delafossite PdCoO2 [R-3m, #166], Ca_Pd, 1/7 substitution by DFT-LDA -> substitution energy -2.87 eV
(11-20) GdAl2Si2 surface [P-3m1, #164], 6.3 Å thick by r²SCAN -> electronic DOS in a window of about ±0.2 eV centered on the Fermi energy 0.270 states/eV per atom, spin polarization near the Fermi level 25.12 %, largest local spin magnetic moment μ_spin 6.881 μ_B
(110) Ca2YAg surface [P4mm, #99], 7.7 Å thick by HSE (remark: doubtful: it includes the strain energy of another functional's geometry) -> surface energy σ 0.61 J/m^2
(100) CoPt4Ni4 surface [I4/mmm, #139], 11.9 Å thick by HSE -> calculated band gap 0.00 eV
InGa4NAs4 [R3m, #160], neutral Vac_N, 40-site supercell by HSE -> calculated ε(lowest unoccupied) − ε(highest occupied) 0.000 eV
RbCdSbBr6 [P312, #149] by GGA-PBEsol -> C44 5.20 GPa, Hill-averaged Poisson ratio 0.338, longitudinal sound velocity vl (polycrystalline) 2.118 km s⁻¹, vt (polycrystal) 1.049 km s⁻¹, Debye temperature (elastic) 104.9 K
RbLiBr2 [P4/nmm], (001) surface, 9.6 Å film by TASK (remark: doubtful: the result may have an error that comes from the set-up or the analysis) -> calculated band gap 6.19 eV
LaScNi4 [F-43m, #216], neutral Vac_Ni, 24-site supercell by r2SCAN+rVV10 -> electronic DOS in a window of about ±0.4 eV centered on the Fermi energy 0.695 states/eV per atom
Zr6FeAl2 [P-62m, #189], neutral Fe_Zr (13-fold site), 27-atom cell, chemical potentials of the pure elements by r²SCAN (remark: doubtful: it includes the strain energy of another functional's geometry) -> formation energy E_f 1.14 eV
In4Ga4P7As [Cm], Cd substituting for In (site 1 of 4), 1 in 12 by PET-OMat-S (machine-learned potential) -> substitution energy 0.61 eV
Mo2Si [I4/mcm, #140], neutral O_i, 24-atom host supercell, Si-rich regime by HSE (remark: doubtful: it includes the strain energy of another functional's geometry) -> formation energy E_f 0.03 eV
Zr5Ga4 [P63/mcm], Na substituting for Zr (14-fold site), 1 in 20 by SevenNet-0 (machine-learned potential) -> substitution energy 1.51 eV
SrPbPt2F12 [R-3m, #166] by HSE -> energy of mixing ΔE_mix (reference states: PbPtF6 and SrPtF6, both in space group R-3m) 0.013 meV per atom
L12 Ni3Sn, vanadium at the tin position, 1/8 substitution by PET-OMat-S (machine-learned potential) -> substitution energy -0.13 eV
MgZn2-type KAg2, La_K, 1/12 substitution by r2SCAN+D3(BJ)-ATM+SOC (remark: doubtful: it includes the strain energy of another functional's geometry) -> substitution energy -0.51 eV
PtPd4InGe [P4/mmm, #123], Ag_Pt, 1/4 substitution by r²SCAN -> electronic DOS in a window of about ±0.4 eV centered on the Fermi energy 0.298 states/eV per atom
Y3Sc3C2 [C2, #5] by GGA-PBEsol (remark: doubtful: it relaxed to a cell whose proportions differ from the given one's by over 8%) -> volume per atom 21.6 Å3/atom
H2FePO5 [C2/c, #15], N_O (next to 2 H), with 5% nitrogen by PBEsol+DMFT (remark: not the ground state) -> largest long-lived d-shell local moment in the paramagnetic state 4.723 μ_B, largest equal-time local magnetic moment of any d shell 4.748 μ_B
BeZnGe2As4 [I-4] by GGA-PBEsol -> electron effective mass m* 0.20 m_0
YScRhNi [F-43m, #216], neutral Rh_Y, 32-site supercell by r²SCAN -> mean outward displacement of first-shell atoms from the defect site -0.030 Å, maximum host-atom displacement Δr_max 0.256 Å
NbCoTe2 [Cmce, #64], isolated sheet, 1-layer slab by GGA-PBEsol -> electronic DOS in a window of about ±0.2 eV centered on the Fermi energy 0.782 states/eV per atom
HoCuPb [P63mc, #186] by GGA-PBEsol (remark: doubtful) -> ΔEf -0.45 eV per atom
RbLiZnO2 [C2/m, #12], Mg_Zn, 1/6 substitution by N12-SX -> calculated widest DOS gap near the Fermi level EF 4.103 eV, calculated ε(lowest unoccupied) − ε(highest occupied) 4.103 eV
HfNb3C2N2 [Cm], neutral C vacancy (next to 2 Hf and 4 Nb), 32-atom cell by r²SCAN -> mean outward displacement of first-shell atoms from the defect site 0.025 Å, maximum host-atom displacement Δr_max 0.100 Å